Simulation summary

Task: estimate the DFT-r2SCAN result for Cs2AgF4 (space group I4/mmm).
Answer: density of states within about 0.2 eV of the Fermi level 0.477 states/eV per atom

Q: What does r2SCAN+D3(BJ) give for a freestanding sheet of Janus SnSSe (3-layer) (remark: doubtful)?
A: The ionization potential is 6.68 eV.

Q: What does DFT-PBE give for ordered Ge0.5Si0.5O2 (space group Cc)?
A: The shortest distance between two atoms is 1.625 Å.

Task: estimate the DFT-PBE result for the (100) surface plane of NbTiO4 (space group Cmmm) (9.9 Å thick).
Answer: density of states within about 0.2 eV of the Fermi level 0.421 states/eV per atom

Q: What does SevenNet-l3i5 (machine-learned potential) give for the (110) surface of B2 NiAl (space group Pm-3m) (12.0 Å film)?
A: The surface energy is 1.50 J/m².

Task: estimate the DFT-r2SCAN result for the (001) surface plane of MnP-type PdGe (12.4 Å thick).
Answer: work function 4.57 eV

Q: What does DFT-PBE give for a freestanding sheet of Sc4SeTeS4?
A: The mean distance to the nearest neighbour is 2.544 Å, the height between the outermost atoms is 6.440 Å, the lattice constant a is 3.589 Å, the lattice constant b is 14.10 Å, the mean distance from Te to its 3 nearest neighbours is 2.892 Å and the mean distance from S to its 3 nearest neighbours is 2.568 Å.

Q: What does DFT (LDA) give for the (010) surface plane of MgSiP2 (space group Pna2_1) (4.0 Å thick) (remark: doubtful: it includes the strain energy of another functional's geometry)?
A: The surface energy is 0.84 J/m².